We ran r²SCAN+rVV10 on SnAgLa$_{3}$Se$_{7}$ in P6$_{3}$ and found that its magnetic moment per atom is 0.00 μ_B/atom.

We ran HSE06 hybrid DFT on Hg$_{2}$GeO$_{4}$ in Pnma and found that its calculated band gap is 1.60 eV.

We ran HSE06 hybrid DFT on ordered Sc$_{0.5}$Al$_{0.5}$N in Pmc2$_{1}$ (temperature: 300, grain: 1) and found that its κ$_{ph}$ at 300 K along the most thermally conductive direction, from the BTE at the HSE06 level is 61.42 W/(m K), its HSE06-BTE average κ$_{lat}$ at 300 K with no isotope scattering is 53.40 W/(m K), its 4ph share of the total scattering rate of heat-carrying phonons at 300 K (HSE06 phonon BTE) is 3.3 %, its κ-weighted median phonon MFP (HSE06, BTE, 300 K) is 79.3 nm, its phonon thermal conductivity along a at 300 K from the BTE with HSE06 force constants is 61.42 W/(m K) and its HSE06 phonon thermal conductivity in the b direction at 300 K from Boltzmann transport theory is 40.27 W/(m K).

We ran r2SCAN meta-GGA on a GaBe$_{2}$AgS$_{4}$(1 0 1) slab in I$\bar{4}$2m and found that its surface formation energy is 0.54 J m⁻².